Ba2AuTe2F2 [P-4m2], neutral F vacancy (site 2 of 2), 28-atom cell, from the pure elements / r2SCAN+SOC / defect formation energy 4.98 eV
orthorhombic Li2SrAsH [Cmcm], neutral native Li interstitial, 40-atom supercell, referenced to the pure elements / PBEsol+D3(BJ) (remark: doubtful: it includes the strain energy of another functional's geometry) / defect formation energy 1.29 eV
rhombohedral CaSc4NiO8 [R3m], Cl-for-O substitution (next to 1 Ni and 3 Sc), 1 of 16 replaced / HSE06 hybrid DFT / computed largest spacing between adjacent energy levels near the Fermi level 2.673 eV / computed HOMO-LUMO gap 2.673 eV / net spin magnetic moment per cell 3 μB / maximum spin magnetic moment on a single atom 1.737 μB
tetragonal RaMnSbF [P4/nmm], (100) slab, 4.5-Å-thick slab / HSE03 (remark: not the ground state) / maximum spin magnetic moment on a single atom 4.048 μB